{"compound": "Cu2O(100) with bridging OH at an areal density of 5.6/nm², standing in for copper's native oxide", "system": "reaction O-H* + WCl5 → O-WCl4* + HCl, lateral cell area 1.43 nm², under 10 Pa of gas", "method": "transition-state theory on HSE06-D3(BJ)//r2SCAN+rVV10", "remark": "r2SCAN+rVV10 missed its lab check on sticking probabilities; a lower, reacted state exists; an electron probably moves on adsorption; includes a rearrangement of the surface; its electronic state is in doubt; with estimated vibrations", "Arrhenius activation energy of the reaction from the adsorbed state (250 °C) [eV]": 0.46, "log10 of the rate constant of the reaction from the adsorbed state in s⁻¹ (250 °C)": 9.0}
{"compound": "WS2 (2H polytype, P63/mmc) containing 7.7×10²⁰ V atoms per cm³ on 4.17% of its W lattice sites", "system": "periodically doped bulk layered solid, neutral dopants, cell held at the pristine r2SCAN+rVV10 size and shape, no spin-orbit interaction", "method": "TASK on r2SCAN+rVV10 geometries", "remark": "not checked against measurements", "energy of the conduction valley at 0.25 of the way from K to H relative to the band edge (undoped host) [eV]": 0.022, "change on doping in the energy of the conduction valley at 0.25 of the way from K to H relative to the band edge [eV]": -0.024}
{"compound": "clean (0001) surface of cobalt", "system": "C atom (in C4H10Al; bonded to 3 H and C; one of 2 alike) of reacted AlEt3 (split into C4H10Al (on Co) and C2H5 (on Co)), at a coverage of 1.19/nm²", "method": "r2SCAN on r2SCAN+rVV10 geometries", "remark": "other products may be lower", "Bader charge of C (ground state) [e]": 0.00, "Bader charge of C (with the core hole, counting its charge) [e]": -1.09, "adsorbate's gain of Bader electrons with the core hole (which overstates the charge transfer)": 0.52, "range of the initial-state C 1s shifts over the like atoms (highest less lowest) [eV]": 0.31}
{"compound": "the reaction CCHCHCC* → CHCHC* + C2* on Mo(321)", "method": "harmonic transition-state theory on rev-vdW-DF2", "remark": "this method missed its lab check on barriers", "log10 of the forward rate constant in s⁻¹ (200 °C)": 2.0, "log10 of the forward rate constant in s⁻¹ (300 °C)": 3.9, "log10 of the forward rate constant in s⁻¹ (400 °C)": 5.3, "log10 of the backward rate constant in s⁻¹ (300 °C, per site at unit coverages)": 1.2}
{"compound": "one Na adatom on freestanding monolayer h-BN with a ring vacancy of six atoms whose 6 edge atoms each bear one H", "method": "r2SCAN+rVV10", "remark": "not checked against measurements", "barrier to pass through the sheet from where it lands [eV]": 1.12}
{"compound": "SiO2", "system": "recoiling Si atom, α-quartz structure, bonded to 4 O, 180-atom cell at 0 K, kicked about 3° off the line of one of its bonds, towards that neighbour, 3° from pointing at a bonded neighbour, 109° from the c axis, on a line that passes 0.1 Å from the O atom 1.6 Å ahead, one trajectory after a recoil of 29.7 eV", "method": "RPBE on r2SCAN geometries", "remark": "not checked against measurements", "potential energy over the perfect crystal's (at the trajectory's highest frame) [eV]": 19.77}
{"compound": "third transition state in the aqueous cleavage of the Si-Si bond of Si(SiH3)(OH)2-SiH3 (a cluster model of silicon) by NH3", "system": "3 further explicit waters, etchant at 1 mol/L, associative path; at this point: H transfer", "method": "ωB97M-V/SMD//B3LYP-D4", "intrinsic atomic orbital charge on the central Si [e]": 1.47, "intrinsic atomic orbital charge on the leaving Si [e]": -0.08}
{"compound": "transition state for the gas-phase silylation reaction VOCl3 + SiH4 → VO(SiH3)Cl2 + HCl", "system": "reaction path with 2S+1 = 1", "method": "ωB97X-D3(BJ)", "magnitude of the imaginary frequency [cm-1]": 501, "V-H distance (additional bond between the two reactants) [Å]": 1.96, "V-H Mayer bond order (additional bond between the two reactants)": 0.17, "Cl-Si distance (additional bond between the two reactants) [Å]": 2.81, "Cl-Si Mayer bond order (additional bond between the two reactants)": 0.16, "total Hirshfeld charge on the first reactant's atoms [e]": -0.13}
{"compound": "W substituting for one Zr atom at a depth of 4.6 Å in Si-terminated ZrSi2(021)", "system": "axes c < a < b", "method": "rev-vdW-DF2", "remark": "this method missed its lab check on pure metals", "substitution energy (W taken from solid W, Zr returned to solid Zr) [eV]": 2.39}
{"compound": "amorphous InGaZnO_x (In/Ga/Zn molar ratio 1/1/2)", "system": "O atom (bonded to 2 In, 1 Ga and 1 Zn at 1.85 to 2.44 Å), defect-free, melt-quenched sample 1", "method": "r2SCAN with semicore states", "remark": "such values missed their lab check; a learned potential made the glass", "quadrupole coupling C_Q of ¹⁷O [MHz]": -2.30}
{"compound": "the gas-phase dissociative ionization e⁻ + CrOBr2 → CrBr2 + O⁺ + 2 e⁻", "method": "CCSD(T)//ωB97X-D3(BJ)", "remark": "not checked against measurements; a large triples correction; spin-contaminated", "thermochemical threshold energy at 0 K [eV]": 18.49}
{"compound": "amorphous InGaZnO_x (In/Ga/Zn molar ratio 4/1/1)", "system": "O atom (bonded to 4 In; 3.85 Å from the defect) at interstitial H (charge -1; as a hydroxyl; nearest metals In at 2.4 Å, Zn at 2.6 Å, In at 2.8 Å, In at 2.8 Å and In at 3.1 Å)", "method": "LAK on r2SCAN geometries", "remark": "such values missed their lab check; a learned potential made the glass; metals trap two of the electrons, and in HSE06 such forms are almost never as stable as charge +1; includes a lasting rearrangement of the glass", "quadrupole coupling C_Q of ¹⁷O [MHz]": -2.73}
{"compound": "amorphous InGaZnO_x (In/Ga/Zn molar ratio 10/1/1)", "system": "O atom (bonded to 2 In and 1 Ga; 3.79 Å from the defect) at interstitial H (charge -1; as a hydroxyl; nearest metals Zn at 2.3 Å, Ga at 2.4 Å, In at 2.6 Å, In at 2.6 Å and In at 2.9 Å)", "method": "r²SCAN", "remark": "such values missed their lab check; a learned potential made the glass; it may ionize in a larger cell; metals trap two of the electrons, and in HSE06 such forms are almost never as stable as charge +1; includes a lasting rearrangement of the glass", "quadrupole coupling C_Q of ¹⁷O [MHz]": 5.86, "field-gradient asymmetry η": 0.48}
{"compound": "Cl-covered Cu(111) surface (atomic Cl adlayer)", "system": "0.9 nm² of surface per periodic cell", "method": "r2SCAN+rVV10//rev-vdW-DF2", "mean formation energy per adsorbate (8.9 per nm², against Cl2(g)) [eV]": -2.12, "mean formation energy per adsorbate (10.0 per nm², against Cl2(g)) [eV]": -1.94, "mean formation energy per adsorbate (12.2 per nm², against Cl2(g)) [eV]": -1.25}
{"compound": "aqueous oxidation of the Si-Si bond of Si(OSiH3)3-SiH3 (a cluster model of silicon under its native oxide) by H2O2", "system": "concerted oxidation with 3 additional explicit waters, etchant concentration 1 mol L⁻¹", "method": "ωB97M-V/SMD//B3LYP-D4", "remark": "this method missed its lab check; the change with temperature is unreliable", "Gibbs energy barrier at 80 °C (largest rise from the reactants or any minimum reached first) [kJ/mol]": 127.5, "log10 of the Eyring rate per bond in s⁻¹ (80 °C, 1 mol/L of etchant)": -6.0}
{"compound": "amorphous ternary oxide containing indium and zinc in a mole ratio of 1 to 3", "system": "O atom (bonded to 1 In and 3 Zn at 1.98 to 2.14 Å), defect-free, melt-quenched sample 4", "method": "r²SCAN", "remark": "such values missed their lab check; a learned potential made the glass", "quadrupole coupling C_Q of ¹⁷O [MHz]": -2.43, "field-gradient asymmetry η": 0.85}
{"compound": "hydroxylated m-ZrO2(-111) at a bridging OH coverage of 4.5 nm⁻²", "system": "O atom (in HO2; bonded to H and O, and to Zr of the surface; donating an H bond to O) of reacted H2O2 (split into HO2 (on Zr) and H (on O)), at a coverage of 0.75/nm²", "method": "r2SCAN ΔSCF on r2SCAN+rVV10 geometries", "remark": "its lab check passed, but had no case like this; other products may be lower", "initial-state part of the O 1s shift (relative to the substrate's own line) [eV]": 2.64}
{"compound": "W-doped In2O3 (Ia-3, 6.25% of In sites substituted, 1.9×10²¹ cm⁻³)", "system": "periodically repeated neutral dopants, site with 6 O neighbors and point symmetry 2, r2SCAN lattice constants of the pristine host, no SOC", "method": "TASK on r2SCAN geometries", "remark": "not checked against measurements; another form is close in energy, and other methods may prefer it; one dopant per cell can't show mixed charge states", "number of free electrons per dopant": 1}
{"compound": "the aqueous reaction Si(NH2)(NHSiH3)3 + H3PO4 → NH3 + Si(NHSiH3)3(OP(O)(OH)2)", "system": "undissociated molecules at 1 mol/L in pure water, no explicit solvent", "method": "ωB97M-V/C-PCM//B3LYP-D4", "remark": "checked against only a few measurements", "Gibbs energy of reaction at 25 °C [kJ/mol]": -30.6}
{"compound": "tetragonal P42/nmc ZrO2 with Ba and Ta substituting 3.12% and 6.25% of the cations, respectively", "system": "0 GPa, Zr29Ta2BaO64 quasirandom supercell, single configuration", "method": "r2SCAN+rVV10", "remark": "not checked against measurements", "shortest edge of the pseudocubic cell [Å]": 5.100, "middle edge of the pseudocubic cell [Å]": 5.111, "longest edge of the pseudocubic cell [Å]": 5.250}
{"compound": "gas-phase reaction HfCl4 + cyclo[OSiH2OSiH2OSiH2OSiH2] → Hf(OSiH2OSiH2OSiH2OSiH2Cl)Cl3", "system": "second reactant: a molecular model of a siloxane ring of four Si; surface modeled: silica", "method": "ωB97M-V//ωB97X-D3(BJ)", "remark": "not checked against measurements; another of the model's groups binds in the highest saddle, which may lie too low", "activation enthalpy at 298 K (from separated reactants, singlet path) [kJ/mol]": 19.1}
{"compound": "the gas-phase dissociative electron attachment e⁻ + InOBr → InO⁻ + Br", "method": "B2GP-PLYP-D3(BJ)//ωB97X-D3(BJ)", "remark": "not checked against measurements", "thermochemical threshold energy at 0 K [eV]": 0.46}
{"compound": "amorphous InGaZnO_x (In/Ga/Zn molar ratio 1/4/1)", "system": "O atom (bonded to 1 In and 2 Ga; 3.53 Å from the defect) at an O vacancy (charge 0; the missing O was bonded to 1 In and 2 Ga; nearest metals Ga at 1.3 Å, Ga at 1.7 Å, In at 2.5 Å, Ga at 3.1 Å and Ga at 3.4 Å)", "method": "LAK on r2SCAN geometries", "remark": "such values missed their lab check; a learned potential made the glass", "quadrupole coupling C_Q of ¹⁷O [MHz]": 3.31}
{"compound": "hydrogenated amorphous silicon carbonitride (a-SiCN:H, 21 at.% H, Si46N32C26H28 cell)", "system": "reaction Si-H + NH3 → Si-NH2 + H2 of one molecule with one Si-H bond, lowest identified by screening such bonds", "method": "r2SCAN+rVV10", "remark": "barely checked against measurements; the glass is a bond-switching model; this glass's gap and easiest reactions may be those of defects; probably about 0.2 eV too low, to judge by coupled cluster on molecules", "transition-state energy (relative to the free gas and the empty glass) [eV]": 0.50}